Computed values

Within rev-vdW-DF2, an ordered monolayer of the thiol C8H18S (R-SH → RS* + H*, R = octyl, H* on a surface anion) on bare rutile TiO2(110) (packing density 2.61 molecules/nm², 1 per supercell) (remark: not checked against measurements; sensitive to the slab's thickness) is found to have an energy change per molecule on reaction of the gas with the uncoated surface (negative if energy is released) of -1.43 eV and an area-normalised energy of reaction between the uncoated substrate and the vapour (negative when exothermic) of -3.7 eV/nm².
Within BEEF-vdW on rev-vdW-DF2 geometries, an ordered monolayer of the thiol C7H8S (R-SH → RS* + ½ H2, R = benzyl) on bare (110)-oriented tungsten surface (packing density 3.54 molecules/nm², 1 per supercell) (remark: not checked against measurements) is found to have an energy change per molecule on reaction of the gas with the uncoated surface (negative if energy is released) of -2.41 eV and a φ (uncoated substrate) of 5.06 eV.
Within r2SCAN+rVV10 on rev-vdW-DF2 geometries, an ordered monolayer of the phosphonic acid C8H19O3P (R-PO(OH)2 → RPO3* + H2, R = octyl) on bare Cu(100) (5.26 molecules per nm², 2 per cell) (remark: not checked against measurements) is found to have an energy change per molecule on reaction of the gas with the uncoated surface (negative if energy is released) of -1.36 eV and a φ (uncoated substrate) of 4.66 eV.
An ordered monolayer of the phosphonic acid C4H11O3P (R-PO(OH)2 → RPO3H* + ½ H2, R = butyl) on bare (0001)-oriented ruthenium surface (packing density 3.97 molecules/nm², 1 per supercell) was studied in optB88-vdW on rev-vdW-DF2 geometries (remark: not checked against measurements), where its energy change per molecule on reaction of the gas with the uncoated surface (negative if energy is released) equals -2.50 eV.
Within BEEF-vdW on rev-vdW-DF2 geometries, an ordered monolayer of the thiol C11H24S (R-SH → RS* + H*, R = undecyl, H* on a surface anion) on unmodified HfO$_2$(001) in the monoclinic phase (packing density 2.53 molecules/nm², 2 per supercell) (remark: not checked against measurements; includes a rearrangement of the surface) is found to have an energy change per molecule on reaction of the gas with the uncoated surface (negative if energy is released) of -1.77 eV.
An ordered monolayer of the carboxylic acid C12H24O3 (R-COOH → RCOO* + ½ H2, R = 11-hydroxyundecyl) on bare Mo(110) (4.09 molecules per nm², 2 per cell) was studied in r2SCAN+rVV10 on rev-vdW-DF2 geometries (remark: not checked against measurements; a carboxylate has bent over, and binds through its carbon too), where its energy change per molecule on reaction of the gas with the uncoated surface (negative if energy is released) equals -3.41 eV.
Within optB88-vdW on rev-vdW-DF2 geometries, an ordered monolayer of the phosphonic acid C12H27O3P (R-PO(OH)2 → RPO3H* + ½ H2, R = dodecyl) on bare (100) surface of TiN (packing density 3.2 molecules/nm², 2 per supercell) (remark: not checked against measurements) is found to have an energy change per molecule on reaction of the gas with the uncoated surface (negative if energy is released) of -4.50 eV.
An ordered monolayer of the alcohol C8H18O (R-OH → RO* + H*, R = octyl, H* on a surface anion) on Al$_2$O$_3$(0001) (α phase, clean surface) (packing density 3.41 molecules/nm², 2 per supercell) was studied in BEEF-vdW on rev-vdW-DF2 geometries (remark: not checked against measurements; protons moved, so the layer isn't quite the equation's product; a surface atom has sunk, which raises the work function, and another form may be as low), where its energy change per molecule on reaction of the gas with the uncoated surface (negative if energy is released) equals -2.02 eV.
Within optB88-vdW on rev-vdW-DF2 geometries, an ordered monolayer of the carboxylic acid C3H6O2 (R-COOH → RCOO* + ½ H2, R = ethyl) on bare (0001)-oriented cobalt surface (packing density 3.81 molecules/nm², 1 per supercell) (remark: not checked against measurements) is found to have an energy change per molecule on reaction of the gas with the uncoated surface (negative if energy is released) of -1.28 eV.
An ordered monolayer of the thiol C8H18S (R-SH → RS* + H*, R = octyl, H* on a surface anion) on bare (111) surface of Cu$_2$O (packing density 4.84 molecules/nm², 3 per supercell) was studied in optB88-vdW on rev-vdW-DF2 geometries (remark: not checked against measurements; a non-stoichiometric surface may be more stable; the molecules pull a cation off the surface, and may etch it), where its energy change per molecule on reaction of the gas with the uncoated surface (negative if energy is released) equals -2.57 eV.
An ordered monolayer of the thiol C8H18S (R-SH → RS* + H*, R = octyl, H* on a surface anion) on bare (10$\bar{1}$0) surface of AlN (packing density 2.59 molecules/nm², 2 per supercell) was studied in optB88-vdW on rev-vdW-DF2 geometries (remark: not checked against measurements), where its energy change per molecule on reaction of the gas with the uncoated surface (negative if energy is released) equals -3.87 eV.